{"formula": "Cd2CaAs2", "sg": "P-3m1, No. 164", "xc": "DFT (r2SCAN)", "B0 [GPa]": 56}
{"formula": "Ca2Cu4GaSi3", "sg": "P4mm", "case": "(001) surface", "xc": "RPBE", "E_ads(H) from RPBE [eV]": -0.198}
{"formula": "Pd4W", "sg": "R-3m, No. 166", "xc": "r²SCAN+rVV10", "net magnetization [Bohr magnetons per atom]": 0.00}
{"formula": "MgAg2SiS4", "sg": "Pc, No. 7", "xc": "an optimally tuned hybrid with spin-orbit coupling", "calculated bandgap [eV]": 3.82}
{"formula": "BiScO4", "sg": "P2/c", "xc": "DFT (r2SCAN)", "calculated V(dE_g/dV) [eV]": -5.38, "pressure derivative of the band gap [meV per GPa]": 35.8, "calculated direct-gap volume deformation potential aV [eV]": -5.00}
{"formula": "(111)-oriented SnPdLi2 surface", "sg": "F-43m, No. 216", "xc": "DFT (r2SCAN)", "r2SCAN E_ads(H2S, molecular) [eV]": -0.51}
{"formula": "PdNi23Co8", "sg": "P4/mmm, No. 123", "xc": "DFT (r2SCAN)", "V/N [Å³ per atom]": 10.8}
{"formula": "PbZrO3", "sg": "Pbam", "case": "Sn on O's site", "xc": "the study of a defect (r²SCAN, along one configuration coordinate)", "full width at half-maximum (FWHM) of the defect-related PL band at 300 K [eV]": 0.53, "defect Huang-Rhys factor S": 26.4}
{"formula": "Ca3SrO4", "sg": "Pm-3m, No. 221", "xc": "r²SCAN+rVV10", "V/N [Å³ per atom]": 14.6}
{"formula": "Ga2PbO5", "sg": "Cmcm, No. 63", "xc": "hybrid DFT (HSE06)", "net magnetization [Bohr magnetons per atom]": 0.00}
{"formula": "La4Ba3O9", "sg": "R3, No. 146", "xc": "DD-RSH-CAM with spin-orbit coupling", "offset of the lowest direct gap above the band gap calculated with DD-RSH-CAM [eV]": 0.00}
{"formula": "Ru2Sr2O7", "sg": "Fd-3m, No. 227", "xc": "DFT (r2SCAN)", "V/N [Å³ per atom]": 12.9}